According to r2SCAN+rVV10, a B atom (in BF2; bonded to 2 F, and to O of the surface) of reacted BF3 (split into BF2 (on O) and F (on Si)) on amorphous SiO2 with 4.1 OH groups/nm² (coverage 0.69 per nm²) (remark: one small patch, and a learned potential made the glass; the surface is metastable, as it has a lower form; other products may be lower) has a min. B-F bond distance of 1.32 Å, a d_max(B–F) of 1.33 Å, a length of the B-O bond to the substrate of 1.35 Å and a height above the topmost non-hydrogen atom of the adsorbate-free surface of -0.9 Å.